First-principles data

* alpha-Ta2C (P-3m1): GGA-PBE lowest zone-centre optic mode frequency (negative when imaginary) 123.9 1/cm
* ordered Cd0.5Zn0.5Te (P3m1): LDA lowest zone-centre optic mode frequency (negative when imaginary) 28.59 1/cm
* Mg2HgCdSe4 (Pmm2): RPBE lowest zone-centre optic mode frequency (negative when imaginary) 28.39 1/cm
* ReSTe (R3m): LDA lowest zone-centre optic mode frequency (negative when imaginary) 107.7 1/cm
* AlInPSb (P3m1), +2.25% (11-20) biaxial strain: GGA-PBEsol lowest zone-centre optic mode frequency (negative when imaginary) 50.07 1/cm
* SnPbSTe (R3m), 2 GPa: GGA-PBE lowest zone-centre optic mode frequency (negative when imaginary) 35.84 1/cm
* ScLuO2Br2 (P4mm), -2.4% (001) biaxial strain: SevenNet-l3i5+D3(BJ) (machine-learned potential) lowest zone-centre optic mode frequency (negative when imaginary) 57.05 1/cm
* Ru, 6 GPa: PET-MAD-S 1.6 (machine-learned potential) lowest zone-centre optic mode frequency (negative when imaginary) 194.6 1/cm
* TlGaAlP3 (Imm2): MACE-MPA-0 (machine-learned potential) lowest zone-centre optic mode frequency (negative when imaginary) 57.88 1/cm
* Na2O (Pn-3m): LDA lowest zone-centre optic mode frequency (negative when imaginary) -53.82 1/cm
* Cu2BaS2 (I4/mmm), -1% [100] uniaxial strain: PBE+D3 lowest zone-centre optic mode frequency (negative when imaginary) 74.06 1/cm
* hcp Ir, (0001) in-plane biaxial strain of -3%, no out-of-plane cell relaxation: GFN1-xTB (tight binding) lowest zone-centre optic mode frequency (negative when imaginary) 74.94 1/cm
* NiIrSi2 (Pmn2_1): PET-OMat-S (machine-learned potential) lowest zone-centre optic mode frequency (negative when imaginary) 94.38 1/cm
* Mo2WNbS8 (Pmm2): GFN1-xTB (tight binding) lowest zone-centre optic mode frequency (negative when imaginary) 19.08 1/cm
* CoRu11 (Pmm2): SevenNet-0 (machine-learned potential) lowest zone-centre optic mode frequency (negative when imaginary) -95.67 1/cm
* CSnO4 (P2_1): GGA-PBE lowest zone-centre optic mode frequency (negative when imaginary) 99.77 1/cm